Formula; System; Functional; Remark; Atoms-in-molecules (AIM) Bader charge of Zr [e]; Total Bader charge of the ligands [e]; Displacement of the Zr atom away from the surface [Å]; Shortest Zr–surface bond length [Å]; Number of remaining Zr–surface bonds
β-ZrF₄(100) slab with one ZrF₄ unit added; added Zr atom (originally bonded to 6 F) carrying 4 Cl (the surface has 4 F fewer), 1.54 nm² cell; r2SCAN+rVV10; a state may be metastable; 2.49; -2.34; 1.03; 2.20; 2